Computed values

WMoSe2S2 (P-6m2), 2 + 2 superlattice by PBE+D3(BJ) (remark: doubtful) → static ε_r 13.3
Sn2GeSi (P-4m2, #115) by DFT (PBE) (remark: doubtful: it includes the strain energy of another functional's geometry) → E_form 0.10 eV/atom
C, sheet by r2SCAN meta-GGA (remark: doubtful) → work function φ 4.30 eV
Zr3O (P6322) by DFT (PBE) → average DOS within approximately ±0.4 eV of the Fermi level 0.681 states/eV per atom